DFT results

O_i defect in amorphous In-Ga-Zn oxide, cation ratio In:Ga:Zn = 1:1:2 (peroxide-type site, coordination in charge state 0: O_a (Ga 1.96 Å, Zn 2.06 Å), O_b (Ga 1.88 Å, Zn 1.93 Å), Fermi level: CBM, reference: ½O$_{2}$) was studied in r²SCAN (remark: a learned potential made the glass; not checked against measurements, and a related check on crystals missed; one site in one model), where its formation energy at charge -2 equals -1.50 eV.
Within r2SCAN+rVV10 on r2SCAN geometries, one impact of a neutral 6.8 eV Xe atom on bare Pt(111) (incident at 45° from the normal, on a line that passes 1.30 Å from Pt at the top and 0.93 Å from Pt at the top, slab at 0 K, at the moment of the greatest force on the projectile) (remark: not checked against measurements; one trajectory, not a mean) is found to have a potential energy V (zero for the slab at rest with the projectile far away) of 2.54 eV.
Within harmonic transition-state theory on optB88-vdW//rev-vdW-DF2, the reaction H2* → 2 H* on Ru(0001) precovered with 2.5 chd per nm² (1.59 nm² cell, chd: 1,3-cyclohexadiene) (remark: the same calculation in rev-vdW-DF2 missed its lab check on clean surfaces' barriers) is found to have a log10(k$_{rev}$/s⁻¹) at 300 °C, per site at unit coverages of 7.3 and a log10 of the probability of reaction per impinging gas molecule at 300 °C, provided the layer does not block it of -0.5.
Within rev-vdW-DF2, NH3 adsorbed on Ni-terminated δ-Ni2Si(100) (axes b < a < c) (remark: this method missed its lab check on binding energies) is found to have an adsorption Gibbs free energy ΔG$_{ads}$(T, p) at T = 200 °C and p = 10 Pa, harmonic approximation of -0.11 eV, an adsorption Gibbs free energy ΔG$_{ads}$(T, p) at T = 300 °C and p = 10 Pa, harmonic approximation of 0.10 eV and an adsorption Gibbs free energy ΔG$_{ads}$(T, p) at T = 400 °C and p = 10 Pa, harmonic approximation of 0.32 eV.
the gas-phase dissociative ionization e⁻ + Co(SiCl3)(CO)2 → Co(SiCl3)(CO) + CO⁺ + 2 e⁻ was studied in B2GP-PLYP-D3(BJ)//ωB97X-D3(BJ) (remark: not checked against measurements; a ground state's spin is unsure), where its thermochemical reaction threshold ΔE(0 K) equals 14.96 eV.
the reaction Mo(N(CH3)2)4(g) + 0.3429 CH3CH2I(g) + 4/5 H2(g) → Mo(s) + 24/7 HN(CH3)2(g) + 0.3429 CH2CHI(g) + 2/7 C2H6(g) + 4/7 HCN(g) was studied in r2SCAN+rVV10//rev-vdW-DF2 (remark: this method missed its lab check, putting depositions too far uphill), where its ΔE$_{elec}$ of reaction equals -0.09 eV, its reaction free energy at 200 °C with each gas at 1 bar equals -1.96 eV, its reaction free energy at 300 °C with each gas at 1 bar equals -2.36 eV and its reaction free energy at 400 °C with each gas at 1 bar equals -2.75 eV.
The reaction Hf(MeCp)2Me(OMe) → Hf(MeCp)2(OMe)* + Me* (opening one of the surface's Si-Si bonds; Hf(MeCp)2Me(OMe) = methoxo(methyl)bis(methylcyclopentadienyl)hafnium) on Si(100)-(2×1) with two H per dimer, one on each dimer atom (1.18 nm² periodic slab, gas held at 10 Pa) was studied in transition-state theory on optB88-vdW//r2SCAN+rVV10 (remark: r2SCAN+rVV10 missed its lab check on sticking probabilities; from a constrained structure, not a true saddle; the product can fall back, so it assumes a further step that takes 1 s; with estimated vibrations), where its common logarithm of the net per-site reaction rate in s⁻¹ at 150 °C, competition from other reactions ignored equals -8.6, its common logarithm of the net per-site reaction rate in s⁻¹ at 250 °C, competition from other reactions ignored equals -7.4, its common logarithm of the net per-site reaction rate in s⁻¹ at 350 °C, competition from other reactions ignored equals -8.2 and its common logarithm of the net per-site reaction rate in s⁻¹ at 450 °C, competition from other reactions ignored equals -9.1.
An In self-interstitial (In$_{\mathrm{i}}$) in zinc-blende InP (charge +2, spin 1/2, about Td symmetry, nucleus: P with 4 In at 2.54 to 2.57 Å, 6.46 Å from the atom with the most spin, mean of 12 alike) was studied in PBEsol on HSE06 geometries (remark: the isotropic part lacks core polarization; in a test radical the isotropic part was over 25% off the all-electron value), where its A$_{iso}$(³¹P) equals 15.5 MHz and its anisotropic part of the ³¹P hyperfine tensor, (A∥ − a$_{iso}$)/2 equals 3.85 MHz.
Within transition-state theory on ωB97M-V//r2SCAN+rVV10, the reaction N-H* + Mo(PhEt)2 → N-Mo(PhEt)(PhEt·H)* (Mo(PhEt)2 = bis(ethylbenzene)molybdenum) on NH$_{2}$/NH-terminated amorphous Si$_{3}$N$_{4}$ (4.3 NH$_{2}$/nm², 4.3 NH/nm²) (1.16 nm² periodic slab, gas held at 10 Pa) (remark: r2SCAN+rVV10 missed its lab check on sticking probabilities; a lower path may exist; crowded by its periodic images; its edge-sharing tetrahedra may be unusually reactive; one patch of a glass that a learned potential made; the slab has a lower form; with estimated vibrations) is found to have a log10 of the rate constant from the adsorbed state in s⁻¹ at 250 °C of -11.1.
Within ωB97M-V//r2SCAN+rVV10, the reaction Ru(acac)2(CO)2 → Ru(acac)2(CO)* + CO (Ru(acac)2(CO)2 = bis(acetylacetonato)dicarbonylruthenium) on AlN(0001) with three NH$_{2}$ and one NH$_{3}$ per four surface Al atoms (supercell area of 1.00 nm²) (remark: r2SCAN+rVV10 missed its lab check on barriers; the polar slab has an unscreened field) is found to have a ΔE‡ relative to the separated reactants of 0.83 eV.
Within r2SCAN+rVV10, substitutional Cd on the In site in freestanding InSe monolayer (remark: a lower bound, as the guest's own compounds aren't counted; not checked against measurements) is found to have a neutral defect formation energy under In-rich conditions, with μ_Cd referenced to hcp Cd of 1.08 eV and a neutral defect formation energy under Se-rich conditions, with μ_Cd referenced to hcp Cd of -0.12 eV.
An O atom (bonded to 3 Ga; 2.66 Å from the defect) at an O vacancy holding one H (charge -1; as H on metal; the missing O was bonded to 2 In and 1 Ga; nearest metals In at 1.8 Å, In at 2.1 Å, Ga at 2.1 Å, In at 3.7 Å and Ga at 3.7 Å) in amorphous oxide of In and Ga in the atomic ratio 1:1 was studied in r²SCAN (remark: not checked against measurements; a learned potential made the glass; metals trap two of the electrons, and in HSE06 such forms are almost never as stable as charge +1; without the cell's charged background, about 0.2 eV higher per unit of positive charge; with the core hole its sign may differ), where its O 1s binding energy shift in the initial-state approximation, relative to the O mean in the pristine film equals 0.09 eV and its initial-state O 1s core-level binding energy shift relative to the same atom in the defect-free structure equals -0.06 eV.